Simulation summary

According to r2SCAN+rVV10, the band of the symmetric C-H stretch of CH3 bonded to N (3 modes per cell) at the reacting site after the step O-H* + Hf(NEtMe)4 → O-Hf(NEtMe)3* + HNEtMe on Q³ α-cristobalite SiO$_{2}$(101) surface (4.9 SiOH nm⁻²) (A$_{cell}$ = 1.6 nm²) (remark: such values missed their lab check in r2SCAN+rVV10; the product may have lower forms) has a harmonic wavenumber of the lowest mode in the band of 2924 cm-1 and a max. harmonic freq. in the band of 2953 cm-1. At the r2SCAN+rVV10 level, the band of the symmetric N-H stretch of weakly hydrogen-bonded NH2 bonded to Si (3 modes per cell) at the reacting site after the step N-H* + SiMe3(NMe2) → N-SiMe2(NMe2)* + CH4 on β-Si$_{3}$N$_{4}$(0001) with NH$_{2}$ and NH coverages of 6.0 and 6.0 nm⁻² (A$_{cell}$ = 1.5 nm²) (remark: such values missed their lab check in r2SCAN+rVV10; the product may have lower forms) shows a harmonic wavenumber of the lowest mode in the band of 3462 cm-1, a max. harmonic freq. in the band of 3497 cm-1, a harmonic IR band position for out-of-plane polarization of 3463 cm-1 and a harmonic wavenumber for an electric field parallel to the surface of 3489 cm-1.